DFT results

## Sn2HfGeO8 [Imm2]
GGA-PBEsol results
hole mass (harmonic mean over directions): 1.572 m_e

## calcium metatantalate [P4_2/mnm]
r²SCAN results
hole mass (harmonic mean over directions): 2.441 m_e

## Li2S [P42/mnm]
LDA+SOC results
hole mass (harmonic mean over directions): 0.809 m_e

## aluminum niobate [P-4m2]
LDA results
remark: doubtful
hole mass (harmonic mean over directions): 0.998 m_e

## AgRbO [P4/nmm]
revPBE+D3(BJ) results
hole mass (harmonic mean over directions): 3.194 m_e

## In4Ag2LiNaS8 [C2]
GGA-PBEsol results
hole mass (harmonic mean over directions): 0.512 m_e

## Mo4SeTe7 [P3m1]
GGA-PBEsol results
hole mass (harmonic mean over directions): 1.560 m_e

## GaIn2Cu3O6 [P-3m1]
PBEsol+U results
hole mass (harmonic mean over directions): 2.563 m_e
shear modulus (Hill average): 34.31 GPa
Young's modulus (Hill average): 94.84 GPa
elastic constant C11: 174.1 GPa
elastic constant C12: 80.89 GPa

## alpha-silicon nitride, +3.6% shear deformation between [0001] and [1-100]
GGA-PBEsol results
remark: doubtful
hole mass (harmonic mean over directions): 1.387 m_e

## ordered SnS1.5Se0.5 [Imm2], +2.4% strain applied along the [100] axis
LDA results
remark: doubtful
hole mass (harmonic mean over directions): 1.020 m_e

## Al3GaInP5 [Imm2]
revPBE+D3(BJ) results
hole mass (harmonic mean over directions): 0.321 m_e

## ZnCdCl2Br2 [Cm]
PBE+D3(BJ) results
hole mass (harmonic mean over directions): 1.129 m_e

## YGe2NbO8 [I-4], -2% strain applied along the [100] axis
GGA-PBEsol results
hole mass (harmonic mean over directions): 1.341 m_e
energy relative to the unstrained cell: 3.491 meV/atom
uniaxial stress, positive in tension: -4.993 GPa

## Zr2HfSiO8 [Pmm2]
AM05 results
hole mass (harmonic mean over directions): 1.461 m_e

## ordered Cd0.5Zn0.5Se [P-4m2], biaxial ε∥ = +2%, (001) plane
LDA results
hole mass (harmonic mean over directions): 0.140 m_e

## Hg2Pb6S3Se5 [Pm]
GGA-PBEsol results
hole mass (harmonic mean over directions): 0.252 m_e

## Al3P2As [Imm2]
GGA-PBE results
hole mass (harmonic mean over directions): 0.349 m_e

## CaCo2O4 [Pnma], -1% uniaxial strain along [100]
GGA-PBEsol results
remark: doubtful
hole mass (harmonic mean over directions): 7.017 m_e

## Cs2AgBiF6 [Fm-3m]
LDA results
hole mass (harmonic mean over directions): 0.725 m_e

## Mo3WS4Se4 [Pm], biaxial ε∥ = -3%, (001) plane
PBE+D3(BJ) results
hole mass (harmonic mean over directions): 1.121 m_e
energy relative to the unstrained cell: 28.43 meV/atom
mean in-plane stress, positive in tension: -8.415 GPa

## SnMg2SiN4 [I-4]
GGA-PBEsol results
hole mass (harmonic mean over directions): 1.062 m_e
shear modulus (Hill average): 76.63 GPa
Young's modulus (Hill average): 196.8 GPa
elastic constant C11: 226.7 GPa
elastic constant C12: 103.3 GPa

## BiInC3N6 [R3c]
r²SCAN results
hole mass (harmonic mean over directions): 2.444 m_e

## CaMgZnN2 [P2/c], on the lattice of SrMgZnN2
GGA-PBEsol results
hole mass (harmonic mean over directions): 0.315 m_e

## CsO3Cl [Pnma], biaxial ε∥ = +2.4%, (001) plane
r²SCAN results
remark: doubtful
hole mass (harmonic mean over directions): 5.229 m_e